First-principles data

* Y4SbSe3 (space group I4/mmm): r²SCAN+rVV10 unscreened Drude plasma frequency ħω_p 5.29 eV, minimum unscreened plasma energy over polarizations 5.04 eV, first (lowest) plasmon energy 2.01 eV, optical transparency window width ΔE above the plasmon 0.00 eV, LSPR quality factor −ε′/ε″ (λ = 633 nm) 0.33, solar absorptance at zero transmittance 44 %
* NbPt2 (space group Immm): r²SCAN G-modulus 114 GPa, modulus of elasticity 299 GPa, Poisson's ratio 0.31, theoretical density 16.9 g/cm3, bulk modulus 263 GPa, universal elastic anisotropy (A_U) 0.72
* KLi2Cu3As2 (space group R-3m): r²SCAN conduction-band effective mass parallel to the ab plane 0.13 m_0, c-axis electron effective mass 1.9 m_0
* Ba2MgNiIn6 (space group R-3m): r²SCAN (ρλ)_max (worst transport axis) 35.8 ×10⁻¹⁶ Ω m²